Calculated properties

Task: estimate the HSE06 result for trigonal Rb4K2AsBi (P3m1).
Answer: mixing enthalpy with respect to P-6m2 K6AsBi and P-6m2 Rb6AsBi 10.8 meV/atom